Computed values

- AlInSc2N4 (space group Pm), +1% uniaxial strain along [010]: DSH calculated E_gap 3.23 eV
- Cd3SSe2 (space group P3m1): HSE06 calculated E_gap 1.60 eV
- SnKFI2 (space group P2_1/m), +3% biaxial strain in the (001) plane: rVV10 calculated E_gap 2.15 eV
- Rh4Zr4Zn3Mg (space group I4mm), -2.4% uniaxial strain along [001]: r2SCAN+rVV10 calculated E_gap 0.00 eV
- Bi2Zn3Sr3Na3As (space group Imm2): optPBE-vdW calculated E_gap 0.26 eV
- Zr3SSe5 (space group P3m1), at 2 GPa: r2SCAN calculated E_gap 0.42 eV
- Al6InP7 (space group Imm2): HSE06 calculated E_gap 2.03 eV
- Mo4Ta (space group I4/m), +3.6% biaxial strain in the (001) plane, other dimensions held: HSE06 calculated E_gap 0.00 eV
- YLaIn4 (space group F-43m): HSE03 calculated E_gap 0.00 eV
- CuCd2GaSe4 (space group I-4): DD-r2SCANH calculated E_gap 1.25 eV
- CuRuLaB2 (space group I-4m2): PBEsol calculated E_gap 0.00 eV
- Cd2Mg4TeSe5 (space group P1), +1% uniaxial strain along [001]: HSE06 calculated E_gap 2.64 eV
- CuCo3Ca2 (space group R-3m): WC calculated E_gap 0.00 eV
- Zn2Mg3S3Se2 (space group R3m), -2.25% uniaxial strain along [1-100]: HSE06 calculated E_gap 3.08 eV
- InLu2YMg2 (space group P3m1): HSE06 calculated E_gap 0.00 eV
- TiSiO4 (titanium orthosilicate) (space group Cmmm), at 15 GPa: HSE06 calculated E_gap 2.71 eV